PBE+U run on Ba5Ni2V3O14 in P-3m1 finished: largest spin moment on one atom = 1.750 μB
DFT-r2SCAN run on ZrTiSn₂S₈ in C2/m, -2.4% biaxial strain in the (001) plane finished: calculated band gap = 0.48 eV
DFT-r2SCAN run on CuO in P4₂/mmc, +1.6% biaxial strain in the (001) plane finished: strain normal to the (001) plane = -1.120 %
DFT-PBE run on NiCu in Amm2 (remark: doubtful) finished: density of states within about 0.4 eV of the Fermi level = 0.930 states/eV per atom
DFT-PBE run on ZrMoS₂ in Pmm2 finished: volume = 16.1 Å³/atom
PBE+D3(BJ) run on ReSSe in P3̄m1, -2% biaxial strain in the (0001) plane (remark: doubtful) finished: energy relative to the unstrained cell = 5.983 meV/atom
DFT-PBEsol run on GeSi₅N₈ in R3̄m, at 12 GPa (remark: doubtful) finished: hole mass (harmonic mean over directions) = 1.074 m_e
DFT-PBE run on Cu2SnAg in P-6m2 finished: density = 7.963 g/cm³, mean distance to the nearest neighbour = 2.571 Å, lattice constant a = 4.168 Å, lattice constant c = 4.902 Å, mean distance from the Ag site to its 6 nearest neighbours = 2.698 Å
RPBE run on rock-salt HfN in Fm-3m, -1% uniaxial strain along [001] (remark: without LO-TO splitting) finished: top optical phonon = 494 cm-1
DFT-r2SCAN run on ZrV₅CN₅ in P3m1, +2% biaxial strain in the (0001) plane, other dimensions held finished: density of states within about 0.4 eV of the Fermi level = 0.451 states/eV per atom, mean in-plane stress, positive in tension = 13.44 GPa
DFT-r2SCAN run on PdInSi in I4mm (remark: doubtful) finished: mean Fermi velocity = 9.534 10⁵ m/s
DFT-PBE run on Ca₂TiSnO₆ in P4/mmm finished: hole mass (harmonic mean over directions) = 1.213 m_e